With PBEsol, we obtain for V₃W₂ in Fmmm an electronic density of states near the Fermi level (within about 0.4 eV) of 1.033 states/eV per atom.

With PBEsol+D3(BJ)-ATM, we obtain for CsF₃Ta in Pm3̄m (remark: doubtful: a missing or small moment may come from starting with too little spin, or none) an electronic density of states near the Fermi level (within about 0.4 eV) of 0.856 states/eV per atom.

With r²SCAN+D3(BJ)-ATM, we obtain for MgNRh in P4/mmm an electronic density of states near the Fermi level (within about 0.4 eV) of 0.533 states/eV per atom.

Calculations on AgPd₄Pt₄Zn in C2/m with PBEsol yield an electronic density of states near the Fermi level (within about 0.4 eV) of 1.188 states/eV per atom, a modulus of rigidity (Hill average) of 59.86 GPa, an isotropic Young's modulus in the Voigt–Reuss–Hill (VRH) scheme of 164.6 GPa, a largest normal-mode wavenumber at the simulation cell's Brillouin-zone center of 220.5 1/cm, an E_mix (ref. Pt₂Pd₂Zn and Pt₂Pd₂Ag, both Immm) of -0.158 meV atom⁻¹ and a VRH Poisson's ratio of 0.374.